Simulation summary

According to r2SCAN+rVV10, TaCCl6F2 [No. 1] has a density of 3.19 g/cm³, an energy above competing phases of 63 meV/atom and a cohesive energy of 4.06 eV/atom.

According to r2SCAN+U, K2CoF6 [Fm-3m] has a density of 3.08 g/cm³.

According to HSEsol, CsBi2Br7 [P-1] has a calculated least direct gap of 3.34 eV, a calculated band gap with spin-orbit coupling of 2.69 eV, a density of 4.97 g/cm³ and an energy above competing phases of 6 meV/atom.

At the r2SCAN level, Ca3Mn5O12 [R3] shows a volume of 11.1 Å³ per atom.